{"compound": "O/Os(0001) at +0.5% strain", "method": "BEEF-vdW (Quantum ESPRESSO, free layers: 3, k points: 12, layers: 7)", "adsorption energy E_ads of the O added between 1/2 and 1 ML [eV]": -1.52}
{"compound": "O on Nb/Rh/Nb(110) (ε = -2%)", "method": "r²SCAN (our DFT code, free layers: 2, k points: 12, layers: 4)", "adsorption energy E_ads of the O added between 1/2 and 1 ML [eV]": -4.12}
{"compound": "O/Mo(110) at -2% strain", "method": "RPA (GPAW)", "adsorption energy E_ads of the O added between 1/2 and 1 ML [eV]": -3.45}